DFT results

crystal  system  method  remark  result
pristine TiN(100)  reaction AlH3(NMe3) → AlH3* + NMe3* (AlH3(NMe3) = trihydrido(trimethylamine)aluminium), 1.16 nm² supercell, gas pressure 10 Pa  transition-state theory on optB88-vdW//r²SCAN+rVV10  r2SCAN+rVV10 missed its lab check on sticking probabilities; a lower path may exist; its electronic state is in doubt; the product can fall back, so it assumes a further step that takes 1 s; the saddle may be that of another motion  log10 of the net rate per site in s⁻¹ at 150 °C, ignoring competing reactions 2.9; log10 of the net rate per site in s⁻¹ at 250 °C, ignoring competing reactions 2.3; log10 of the net rate per site in s⁻¹ at 350 °C, ignoring competing reactions 1.8; log10 of the net rate per site in s⁻¹ at 450 °C, ignoring competing reactions 0.6
bare (110) face of tungsten  reaction [C6H5O]* + HfCl4 → Cl* + [C6H5O]HfCl3* at a full inhibitor layer of phenol (bound by phenol → C6H5O* + ½ H2; 2.7 per nm²), 1.48 nm² supercell, gas pressure 10 Pa  transition-state theory on rev-vdW-DF2//r²SCAN+rVV10  not checked against measurements; from a constrained structure, not a true saddle; the product can fall back, so it assumes a further step that takes 1 s; the top may be a constrained point on the way into the layer; with estimated vibrations  log10 of the net rate per site in s⁻¹ at 150 °C, ignoring competing reactions 0.2; log10 of the net rate per site in s⁻¹ at 250 °C, ignoring competing reactions -2.5; log10 of the net rate per site in s⁻¹ at 350 °C, ignoring competing reactions -4.3
bare (0001) face of ruthenium  reaction Hf(NMe2)4 → C8H23HfN4* + H* (by C-H scission; Hf(NMe2)4 = tetrakis(dimethylamido)hafnium) at a full inhibitor layer of 1-octanethiol (bound by OctSH → C8H17S* + ½ H2; 5.7 per nm²), less one molecule per cell,, 1.57 nm² supercell, gas pressure 10 Pa  transition-state theory on rev-vdW-DF2//r²SCAN+rVV10  not checked against measurements; from a constrained structure, not a true saddle; the final products' energy is unknown; the reference layer relaxed to a lower form; with estimated vibrations  log10 of the net rate per site in s⁻¹ at 150 °C, ignoring competing reactions -39.8; log10 of the net rate per site in s⁻¹ at 250 °C, ignoring competing reactions -33.5; log10 of the net rate per site in s⁻¹ at 350 °C, ignoring competing reactions -29.2
methylated amorphous SiO2 (a model of SiOCH), with 2.8 Si-CH3 and 1.4 OH per nm², carrying the product of O-H* + WCl5 → O-WCl4* + HCl  reaction WCl4* + H2 → WHCl3* + HCl, 1.45 nm² cell, gas at 10 Pa  transition-state theory on optB88-vdW//r²SCAN+rVV10  not checked against measurements; one patch of a glass that a learned potential made; the reference surface relaxed to a lower form; the slab may have a lower form  log10 of the net rate per site in s⁻¹ at 150 °C, ignoring competing reactions -10.0; log10 of the net rate per site in s⁻¹ at 250 °C, ignoring competing reactions -7.6; log10 of the net rate per site in s⁻¹ at 350 °C, ignoring competing reactions -6.0; log10 of the net rate per site in s⁻¹ at 450 °C, ignoring competing reactions -4.8